Simulation summary

ordered Sr$_{0.5}$Ca$_{0.5}$S$_2$ (space group P4/nbm, tetragonal) by vdW-DF-cx => E$_{form}$ -1.73 eV atom⁻¹
Hf3Ge2 (space group P4/mbm), (101) surface, 6.5 Å film by DFT-r2SCAN => surface energy σ 2.28 J m-2
rubidium lithium zinc oxide (RbLiZnO$_2$) (space group C2/m, monoclinic), (100) surface, 14.3 Å film by DFT-r2SCAN => surface energy σ 0.63 J m-2
palladium vanadium telluride (PdV$_2$Te$_6$) (space group C2/m, monoclinic) by r2SCAN+D3(BJ) => average interlayer spacing 6.004 Å
B2 Co1 O6 Tl1 (space group R-3, rhombohedral), point defect Mn$_{Co}$, 1 in 4 by DFT-r2SCAN (remark: doubtful: the cells may be in different spin or electronic states, so their differences needn't come from the stated change) => substitutional energy -1.45 eV
calcium aluminum selenide (CaAl$_2$Se$_4$) (space group Cccm, orthorhombic), neutral point defect Al$_{i}$, 28-atom cell, from the pure elements by r2SCAN+D3(BJ) (remark: doubtful: it includes the strain energy of another functional's geometry) => formation energy 2.80 eV
CaRuSn intermetallic (space group P4/nmm, tetragonal), (100) surface, 9.0 Å film by DFT-HSE06 => E$_{vac}$ − E$_F$ 3.55 eV
calcium lanthanum selenide (CaLaSe$_2$) (space group I4$_1$/amd, tetragonal), point defect Br$_{Se}$, 1 in 16 by optPBE-vdW => N(E) within ~0.4 eV of E$_F$ 0.474 states/eV per atom
Ca$_2$Zn$_3$Al intermetallic (space group Cm, monoclinic), (010) surface, 8.9 Å film by SOGGA => E$_{vac}$ − E$_F$ 3.55 eV
cesium magnesium hydride (CsMgH$_3$) (space group R-3m, rhombohedral) by rMGGAC => calculated maximum gap around the Fermi energy 3.386 eV, calculated energy gap between occupied and unoccupied states 3.386 eV
tantalum aluminum boride (TaAlB) (space group Cmcm, orthorhombic), (001) surface, 4.6 Å film by HISS => calculated energy band gap 0.00 eV
Al7 As1 P6 (space group Imm2, orthorhombic), point defect Mg$_{Al}$ (site 1 of 4), 1 in 14 by BLYP (remark: doubtful: it includes the strain energy of another functional's geometry) => substitutional energy 1.27 eV